Calculated properties

Q: What does AM05 give for Y₂Ni₃AlGe₄ [#115] (remark: doubtful)?
A: The DOS within ~0.2 eV of E_F is 0.330 states/eV per atom.

Task: estimate the optPBE-vdW result for Fe₅Co₄Ni [#83] ([100]–[001] shear strain: +3%).
Answer: DOS within ~0.2 eV of E_F 0.995 states/eV per atom, spin polarization around the Fermi energy -72.32 % and max. atomic spin moment m_s 2.663 Bohr magnetons

Task: estimate the mBEEF result for W6S3O [Amm2].
Answer: DOS within ~0.2 eV of E_F 0.717 states/eV per atom

Task: estimate the DFT-HSE06 result for TiCu₂ [#63] ([001] axis strained by +1.5%, remaining dimensions unchanged).
Answer: DOS within ~0.2 eV of E_F 0.189 states/eV per atom, strain energy per atom 2.233 meV/atom and axial stress under uniaxial loading (tensile positive) 3.618 GPa

Task: estimate the LAK result for HfZr4N5 [I4/mmm].
Answer: DOS within ~0.2 eV of E_F 0.316 states/eV per atom

Task: estimate the BEEF-vdW result for Ta₅Al [#12] (under an applied pressure of 3 GPa).
Answer: DOS within ~0.2 eV of E_F 0.798 states/eV per atom

Task: estimate the TM result for TiNi₅ [#12].
Answer: DOS within ~0.2 eV of E_F 1.055 states/eV per atom

Q: What does DFT-PBEsol give for Lu₄FeZn₃ [#123]?
A: The DOS within ~0.2 eV of E_F is 0.743 states/eV per atom, the G_VRH is 41.92 GPa, the VRH Young's modulus is 107.6 GPa, the C11 is 131.7 GPa, the C12 is 53.85 GPa and the C13 is 66.03 GPa.

Q: What does DFT-PBEsol give for Rb₂LiNiF₆ [#225]?
A: The DOS within ~0.2 eV of E_F is 0.441 states/eV per atom, the spin polarization around the Fermi energy is 100 % and the max. atomic spin moment m_s is 0.782 Bohr magnetons.

Q: What does DFT-r2SCAN give for MnIr₂Al₃ [#123] (under biaxial strain of -3.6% in the (110) plane)?
A: The DOS within ~0.2 eV of E_F is 0.308 states/eV per atom, the spin polarization around the Fermi energy is 15.45 % and the max. atomic spin moment m_s is 2.664 Bohr magnetons.

Task: estimate the DFT (LDA) result for Sc4PdPt2Ga [R-3m].
Answer: DOS within ~0.2 eV of E_F 0.614 states/eV per atom

Q: What does revTPSS give for NbAu6Ag [C2/m]?
A: The DOS within ~0.2 eV of E_F is 0.449 states/eV per atom.